Simulation summary

[r2SCAN+D4] 2H-SiC (P63mc), (10-10) surface, 5.3 Å film, hydrogen-capped: theoretical VBM–CBM gap = 3.86 eV; vs measured: bulk SiC (2H, P63mc): band gap = 3.2 eV